Simulation summary

compound  case  functional  remark  segregation energy at the most stable site, relative to a substitutional site in bulk Al (negative = favorable segregation) [eV]
Ti solute at the Σ13 (510)/[001] symmetrical tilt grain boundary of fcc Al  one solute atom per 1.22 nm²  RPBE  the same calculation in r2SCAN missed its lab check; may depend on the cell's size  -0.12